Simulation summary

We ran r2SCAN+U shifted to the HSE06 gap on rhombohedral Cd2FeO6Sb in R3 and found that its ordinary refractive index at 589 nm is 2.14 and its n_c(589 nm) is 2.08.
We ran r2SCAN+U shifted to the HSE06 gap on monoclinic AgCrO2 (silver chromium dioxide) in P2/c and found that its index of refraction for 589 nm light polarized perpendicular to the bc-plane is 2.50, its n_c(589 nm) is 2.60 and its refractive index for 589 nm light polarised parallel to the b-axis is 2.60.
When C6H7N3OS in P-1 is calculated with r2SCAN+rVV10 shifted to the HSE06 gap, the n(589 nm) at 18° from the a axis is 1.67, the principal refractive index at 589 nm (6° from b) is 2.15 and the index of refraction at 589 nm for light polarized 39° from the c-axis is 2.34.
We ran r2SCAN shifted to the HSE06 gap on monoclinic BF6K2 in Cm and found that its index of refraction at 589 nm for light polarized 9° from the c-axis is 1.35, its refractive index nearly perpendicular to (100) at a wavelength of 589 nm is 1.35 and its refractive index for 589 nm light polarised parallel to the b-axis is 1.53.
When tetragonal CaCdF6Mg in P4_2nm is calculated with r2SCAN shifted to the HSE06 gap, the ordinary refractive index at 589 nm is 1.44 and the n_c(589 nm) is 1.46.
When rhombohedral Mg2Mn3O8 in R3m is calculated with r2SCAN+U shifted to the HSE06 gap, the ordinary refractive index at 589 nm is 2.38 and the n_c(589 nm) is 2.15.
We ran r2SCAN+rVV10 shifted to the HSE06 gap on monoclinic Cs2S6Y2Zr in C2/m and found that its n(589 nm, E ⊥ ab) is 2.24, its RI at 589 nm (along a) is 2.40 and its refractive index for 589 nm light polarised parallel to the b-axis is 2.41.
We ran r2SCAN+U shifted to the HSE06 gap on triclinic Co2F8Ge in P-1 and found that its principal refractive index at 589 nm (48° from b) is 1.52, its n(589 nm) at 23° from the a axis is 1.53 and its index of refraction at 589 nm for light polarized 38° from the c-axis is 1.54.
We ran r2SCAN+U shifted to the HSE06 gap on BaCoRuO6 in P312 and found that its ordinary refractive index at 589 nm is 2.90 and its n_c(589 nm) is 2.58.
We ran r2SCAN shifted to the HSE06 gap on monoclinic O6OsSr2 in P2_1/c and found that its n(589 nm) at 15° from the a axis is 2.54, its index of refraction at 589 nm for light polarized 47° from the c-axis is 2.57 and its refractive index for 589 nm light polarised parallel to the b-axis is 2.59.
When triclinic MgO18Sr6W4 in P1 is calculated with r2SCAN+U shifted to the HSE06 gap, the index of refraction at 589 nm for light polarized 29° from the c-axis is 1.95, the principal refractive index at 589 nm (40° from b) is 2.12 and the n(589 nm) at 27° from the a axis is 2.12.
When trigonal As2Pb2S6Sn in P-3 is calculated with r2SCAN+rVV10 shifted to the HSE06 gap, the ordinary refractive index at 589 nm is 3.76 and the n_c(589 nm) is 3.35.
When triclinic AsCoF6Rb in P1 is calculated with r2SCAN+U shifted to the HSE06 gap, the principal refractive index at 589 nm (26° from b) is 1.49, the index of refraction at 589 nm for light polarized 28° from the c-axis is 1.49 and the n(589 nm) at 26° from the a axis is 1.52.
When tetragonal Ba5Bi3O in I4/mcm is calculated with r2SCAN+rVV10 shifted to the HSE06 gap, the ordinary refractive index at 589 nm is 3.67 and the n_c(589 nm) is 3.99.
When orthorhombic CrO8Pa2Pb in Cmmm is calculated with r2SCAN shifted to the HSE06 gap, the RI at 589 nm (along a) is 2.71, the refractive index for 589 nm light polarised parallel to the b-axis is 1.73 and the n_c(589 nm) is 0.86.
When MnIn2SnCl6 in R-3 is calculated with r2SCAN+U+rVV10 shifted to the HSE06 gap, the ordinary refractive index at 589 nm is 2.22 and the n_c(589 nm) is 2.17.